Computed values

When Fe5Co [P-3m1] is calculated with optB88-vdW, the N(E) within ~0.4 eV of EF is 1.466 states/eV per atom. We ran PET-OMat-S (machine-learned potential) on a neutral Al vacancy (site 1 of 4) in ordered AlP0.25As0.75 [R3m] (32-atom cell, from the pure elements) and found that its ΔEf is 4.59 eV. We ran r2SCAN on the (110) surface of Pt3V2 [I4/mmm] (7.6 Å film) and found that its N(E) within ~0.2 eV of EF is 1.091 states/eV per atom. We ran PET-OMat-S (machine-learned potential) on CoCuSn6 [R-3] and found that its formation energy per atom is 0.06 eV/atom. We ran HSE06 on the (101) surface of Ca5Mg4Y [P4/mmm] (7.6 Å film) (remark: doubtful: it includes the strain energy of another functional's geometry) and found that its surface energy is 0.66 J/m2. We ran HSE06 on a neutral Sc vacancy in HfRu3Sc2 [P4/mmm] (24-atom cell) and found that its N(E) within ~0.4 eV of EF is 0.528 states/eV per atom. When a film, in (010) orientation, of MoNiRu (about 8 Å thick (on the ordered crystal's own axes), with Ir for the outermost Ni) is calculated with HSE06, the theoretical band gap Eg is 0.00 eV. We ran BEEF-vdW on FeGa4Rh5 [P4/mmm] and found that its N(E) within ~0.2 eV of EF is 0.461 states/eV per atom, its spin polarization near EF is -44.37 % and its maximum site-projected spin moment is 3.133 Bohr magnetons. We ran HISS on KTlTe2 [I4/mcm] and found that its theoretical widest gap in the density of states around EF is 1.061 eV and its theoretical occupied-unoccupied gap is 1.061 eV. We ran SevenNet-l3i5+D3(BJ) (machine-learned potential) on IrMgScZr [F-43m] (remark: without LO-TO splitting) and found that its highest Γ-point phonon frequency is 247 cm⁻¹. When the (100) surface of Ag7Cu2 [C2/m] (13.0 Å film) is calculated with HSE06, the N(E) within ~0.2 eV of EF is 0.263 states/eV per atom. When Sn substituting for Bi (site 2 of 2) in Bi2CaO6Zr [R3] (1 in 8) is calculated with r2SCAN, the theoretical widest gap in the density of states around EF is 1.620 eV and the theoretical occupied-unoccupied gap is 0.784 eV. We ran HSE12s on the (100) surface of MgAg2GeO4 [I-4] (12.5 Å film) and found that its theoretical minimum direct energy gap is 1.998 eV. When Sn substituting for P in InGaPSb [P3m1] (1 in 9) is calculated with r²SCAN+rVV10, the substitutional energy is 1.48 eV. We ran HSE06 on Sn substituting for Al in rhombohedral LaAlO3 [R-3c] (1 in 8) (remark: doubtful: it includes the strain energy of another functional's geometry) and found that its substitutional energy is 8.05 eV. We ran PBEsol on the (100) surface of AsAuTe [C2/m] (11.9 Å film) and found that its average distance from each atom to its closest neighbor is 2.577 Å, its vertical distance between the film's topmost and bottommost nuclei is 9.322 Å and its shortest interatomic distance d_min is 2.529 Å. When Co substituting for Fe in Al5FeHf [P4/mmm] (1 in 4) is calculated with mBEEF, the N(E) within ~0.4 eV of EF is 0.367 states/eV per atom. Experimentally, undoped CdI2 (phase not stated) has a band gap of 3.48 eV. When Te substituting for I (site 2 of 8) in 8H polytype of cadmium diiodide [P3m1] (1 in 24) is calculated with DD-RSH-CAM, the theoretical widest gap in the density of states around EF is 1.811 eV, the theoretical occupied-unoccupied gap is 1.515 eV, the total magnetic moment per cell is 1 Bohr magnetons and the maximum site-projected spin moment is 0.517 Bohr magnetons. We ran PBEsol on Br4CaNa2 [C2/m] and found that its formation energy per atom is -1.88 eV/atom. We ran LDA on Pb3S8Sn3Zn2 [Cm] (remark: doubtful: it includes the strain energy of another functional's geometry) and found that its formation energy per atom is -0.68 eV/atom. We ran rev-vdW-DF2 on a 2D sheet of 1T-chromium ditelluride (1 layer) and found that its magnetic moment per atom is 0.79 Bohr magnetons per atom. We ran optB88-vdW on a neutral Se vacancy (site 6 of 6) in ordered Hf0.75Zr0.25S0.5Se1.5 [P3m1] (36-atom cell, from the pure elements) (remark: doubtful: it includes the strain energy of another functional's geometry) and found that its ΔEf is 3.15 eV. When Mn3RhSe8 [P-3m1] is calculated with HSE06 (remark: doubtful: it includes the strain energy of another functional's geometry), the formation energy per atom is -0.51 eV/atom. We ran OFR2 on a neutral Hf vacancy (8-fold site) in Hf3InRh4 [R-3m] (32-atom cell, from the pure elements) (remark: doubtful: it includes the strain energy of another functional's geometry) and found that its ΔEf is 2.96 eV.